First-principles data

We ran DD-RSH-CAM on InCl [Cmcm] and found that its calculated band gap is 1.96 eV.

When monoclinic CdZn5STe2Se3 [Cm, No. 8] is calculated with TASK, the calculated band gap is 2.38 eV.

When tetragonal LuOBr (lutetium oxybromide) [P4/nmm, No. 129] is calculated with rVV10, the calculated band gap is 3.88 eV.

We ran GGA-PBEsol on tetragonal CaPtAl [P4/nmm, No. 129] and found that its calculated band gap is 0.00 eV.

When orthorhombic CaIrRh [Imma, No. 74] (keeping the SrIrRh lattice) is calculated with MS-B86bl, the calculated band gap is 0.00 eV.

We ran mBJ on InPS2Se2 [P1] and found that its calculated band gap is 2.78 eV.

When orthorhombic V3TiC4 [Cmmm, No. 65] is calculated with vdW-DF3-opt1, the calculated band gap is 0.00 eV.

We ran GGA-PBEsol on tetragonal MgScNO [P4/mmm, No. 123] (+2.4% [001] uniaxial strain, lateral dimensions fixed) and found that its calculated band gap is 0.80 eV.

When monoclinic CuInTeS [Cc, No. 9] is calculated with SCAN0, the calculated band gap is 1.79 eV.

We ran GGA-PBEsol on rhombohedral BeHgZn2S4 [R3m, No. 160] (+1.5% [1-100] uniaxial strain, lateral dimensions fixed) and found that its calculated band gap is 0.96 eV.

We ran PBEsol+DMFT on rhombohedral SrVO2 [R-3m, No. 166] (keeping the CaVO2 lattice) and found that its calculated band gap is 2.73 eV.

When tetragonal BeCd3Se4 [I-42m, No. 121] (keeping the BeZn3Se4 lattice) is calculated with SCAN0, the calculated band gap is 3.51 eV.